Calculated properties

According to rev-vdW-DF2, an ordered monolayer of the phosphonic acid C6H7O3P (R-PO(OH)2 → RPO3H* + H*, R = phenyl, H* on a surface anion) on bare RuO2(110) (5.1 molecules per nm², 2 per cell) (remark: this kind of calculation missed its lab check; r2SCAN+rVV10's magnetism here may be an artefact; not every molecule is bonded to the surface; protons moved, so the layer isn't quite the equation's product; without spin, though the layer may be magnetic) has a monolayer thickness (from the uncoated surface's top atom to the molecules', not counting H) of 6.7 Å.
At the rev-vdW-DF2 level, an ordered monolayer of the alcohol C10H5F17O (R-OH → RO* + ½ H2, R = 1H,1H,2H,2H-perfluorodecyl) on bare Pt(111) (3.75 molecules per nm², 1 per cell) (remark: this kind of calculation missed its lab check) shows a monolayer thickness (from the uncoated surface's top atom to the molecules', not counting H) of 13.9 Å.
At the rev-vdW-DF2 level, an ordered monolayer of the phosphonic acid C18H39O3P (R-PO(OH)2 → RPO3* + H2, R = octadecyl) on pristine (111) facet of Ir (grafting density 3.93 molecules/nm², 1 per simulation cell) (remark: this kind of calculation missed its lab check) shows a monolayer thickness (from the uncoated surface's top atom to the molecules', not counting H) of 19.2 Å.
According to rev-vdW-DF2, an ordered monolayer of the amine C10H6F17N (R-NH2 → RNH2*, R = 1H,1H,2H,2H-perfluorodecyl) on adsorbate-free AlN(10-10) (grafting density 2.59 molecules/nm², 2 per simulation cell) (remark: this kind of calculation missed its lab check; protons moved, so the layer isn't quite the equation's product) has a monolayer thickness (from the uncoated surface's top atom to the molecules', not counting H) of 10.4 Å.
At the rev-vdW-DF2 level, an ordered monolayer of the carboxylic acid C7H5F9O2 (R-COOH → RCOO* + H*, R = 1H,1H,2H,2H-perfluorohexyl, H* on a surface anion) on bare rutile TiO2(110) (2.61 molecules per nm², 1 per cell) (remark: this kind of calculation missed its lab check; sensitive to the slab's thickness) shows a monolayer thickness (from the uncoated surface's top atom to the molecules', not counting H) of 6.9 Å.
According to rev-vdW-DF2, an ordered monolayer of the thiol C10H5F17S (R-SH → RS* + ½ H2, R = 1H,1H,2H,2H-perfluorodecyl) on pristine (110) facet of Nb (grafting density 3.72 molecules/nm², 2 per simulation cell) (remark: this kind of calculation missed its lab check) has a monolayer thickness (from the uncoated surface's top atom to the molecules', not counting H) of 14.7 Å.
At the rev-vdW-DF2 level, an ordered monolayer of the alcohol C4H10O (R-OH → RO* + ½ H2, R = butyl) on pristine (111) facet of Al (grafting density 4.15 molecules/nm², 2 per simulation cell) (remark: this kind of calculation missed its lab check) shows a monolayer thickness (from the uncoated surface's top atom to the molecules', not counting H) of 5.7 Å.
According to rev-vdW-DF2, an ordered monolayer of the thiol C12H23F3S (R-SH → RS* + H*, R = 12,12,12-trifluorododecyl, H* on a surface anion) on bare wurtzite ZnO(10-10) (3.98 molecules per nm², 2 per cell) (remark: this kind of calculation missed its lab check) has a monolayer thickness (from the uncoated surface's top atom to the molecules', not counting H) of 13.8 Å.